r2SCAN + spin-orbit coupling gives ZnMnCl4 in P2/m a Mn orbital magnetic moment (spin quantization axis along b) of 0.004 μB and a Mn orbital magnetic moment (spin quantization axis along [−0.09 0 1]) of 0.005 μB.

r2SCAN + spin-orbit coupling gives La12Co6Pd in Im-3 a mL(La) with spins along the c direction of -0.004 μB.

r2SCAN + spin-orbit coupling predicts that Ti2TaCo3 in P4/mmm has a mL(Ta) with spins along the c direction of -0.061 μB, an orbital moment per Ti atom (M ∥ a) of -0.016 μB and an orbital moment per Ta atom (M ∥ a) of -0.070 μB.

r2SCAN + spin-orbit coupling predicts that KMnScTe3 in Cmcm has a Mn orbital magnetic moment (spin quantization axis along [−0.08 1 0]) of 0.041 μB and a Mn orbital magnetic moment (spin quantization axis along [1 0.01 0]) of 0.042 μB.

r2SCAN + spin-orbit coupling predicts that Fe2Ni6Ga in C2/m has a Fe orbital magnetic moment (spin quantization axis along b) of 0.054 μB and a Fe orbital magnetic moment (spin quantization axis along [1 0 0.62]) of 0.055 μB.

r2SCAN + spin-orbit coupling gives TlCr(SeO4)2 in P-3 a Cr orbital magnetic moment (spin quantization axis along [−0.08 0.08 1]) of -0.028 μB and a Cr orbital magnetic moment (spin quantization axis along [1 0.03 0.04]) of -0.027 μB.

r2SCAN + spin-orbit coupling gives FeNi5Sb in P4/mmm a mL(Fe) with spins along the c direction of 0.052 μB and an orbital moment per Fe atom (M ∥ a) of 0.048 μB.

r2SCAN + spin-orbit coupling predicts that LaCoNi in P-6m2 has a La orbital moment for magnetization along [120] of -0.007 μB and an orbital moment per La atom (M ∥ a) of 0.004 μB.